First-principles data

ordered Mg0.5Zn0.5Se (R3m, rhombohedral), (11-20) slab, 4.1 Å thick film; PET-OMAD-S+D3(BJ) (machine-learned potential); surface formation energy: 0.58 J m⁻²